Computed values

| Crystal | Space group | Case | Functional | Result |
|---|---|---|---|---|
| wurtzite AlSb | P63mc | +3% shear strain between [11-20] and [0001] | PET-MAD-S 1.6 (machine-learned potential) | strain energy per atom 1.979 meV per atom; σ_shear 0.700 GPa |
| CuPtCo | #156 | +1.5% (0001) biaxial strain | PET-OMat-S (machine-learned potential) | strain energy per atom 6.708 meV per atom; mean in-plane normal stress in the tension-positive convention 5.258 GPa |
| Cu2Sb2Se5 | - | sheet, +1% in-plane biaxial strain | SevenNet-0 (machine-learned potential) | strain energy per atom 1.112 meV per atom; mean in-plane stress (σ_xx + σ_yy)/2 (negative in compression) 1.192 N/m |
| Pt3SeS5 | - | sheet, +0.75% in-plane biaxial strain | PET-OMat-S+D3(BJ) (machine-learned potential) | strain energy per atom 1.328 meV per atom; mean in-plane stress (σ_xx + σ_yy)/2 (negative in compression) 0.756 N/m |
| BiAgO2 | #12 | ε = +2.4% along [001], all other strain components zero | PBEsol | strain energy per atom 1.884 meV per atom; σ (uniaxial, tension positive) 1.614 GPa |
| PtHfSe2Te2 | - | sheet, -1.5% in-plane biaxial strain | PET-OMAD-S (machine-learned potential) | strain energy per atom 3.860 meV per atom; mean in-plane stress (σ_xx + σ_yy)/2 (negative in compression) -1.091 N/m |
| AuCs | #221 | ε = -2.25% along [111], all other strain components zero | PET-OMAD-S (machine-learned potential) | strain energy per atom 1.834 meV per atom; σ (uniaxial, tension positive) -0.755 GPa |
| ScInAl2N4 | P2/m | +2% biaxial strain in the (001) plane | PBE | strain energy per atom 12.14 meV per atom; mean in-plane normal stress in the tension-positive convention 9.262 GPa |
| InGaZnO4 | R3m | -1% biaxial strain in the (0001) plane | PBEsol | strain energy per atom 2.088 meV per atom; mean in-plane normal stress in the tension-positive convention -2.864 GPa |
| tetragonal InLiO2 | - | +3% (001) biaxial strain, out-of-plane dimension fixed | MACE-MPA-0+D3(BJ) (machine-learned potential) | strain energy per atom 17.47 meV per atom; mean in-plane normal stress in the tension-positive convention 7.740 GPa |
| Pb2ZrTiO6 | I4/m | -0.8% biaxial strain in the (001) plane | PBEsol | strain energy per atom 1.702 meV per atom; mean in-plane normal stress in the tension-positive convention -2.344 GPa |
| MnP-type NiSi | Pnma | -1% biaxial strain in the (001) plane | SevenNet-l3i5 (machine-learned potential) | strain energy per atom 1.640 meV per atom; mean in-plane normal stress in the tension-positive convention -2.166 GPa |
| Co2GeSi | P21 | +0.75% uniaxial strain along [100] | PBEsol | strain energy per atom 0.470 meV per atom; σ (uniaxial, tension positive) 1.826 GPa |
| TaNbCo3Cu3 | P-6m2 | +1.2% biaxial strain in the (11-20) plane | MACE-MPA-0 (machine-learned potential) | strain energy per atom 3.632 meV per atom; mean in-plane normal stress in the tension-positive convention 3.814 GPa |
| HfGeTe4 | #36 | -0.75% (010) biaxial strain | PBE+D3(BJ) | strain energy per atom 1.030 meV per atom; mean in-plane normal stress in the tension-positive convention -0.677 GPa |
| SnSi5C6 | #8 | -3.6% (001) biaxial strain | MACE-MPA-0 (machine-learned potential) | strain energy per atom 38.37 meV per atom; mean in-plane normal stress in the tension-positive convention -15.61 GPa |